{"formula": "gaseous RhF4", "case": "partial pressure 10 Pa in 100 Pa of N₂", "xc": "unimolecular rate theory on CCSD(T)//PBE0-D3(BJ)", "remark": "the same calculation in ωB97M-V missed its lab check on main-group rates; a large T1 diagnostic; the program warned about an electronic state", "common logarithm of the upper bound to the total one-step unimolecular thermal decomposition rate in s⁻¹ at 100 °C": -20.2, "common logarithm of the upper bound to the total one-step unimolecular thermal decomposition rate in s⁻¹ at 200 °C": -13.1, "common logarithm of the upper bound to the total one-step unimolecular thermal decomposition rate in s⁻¹ at 300 °C": -8.6, "common logarithm of the upper bound to the total one-step unimolecular thermal decomposition rate in s⁻¹ at 400 °C": -5.5, "lower bound on the temperature at which the total one-step unimolecular decomposition rate reaches 0.01 s⁻¹ [°C]": 570}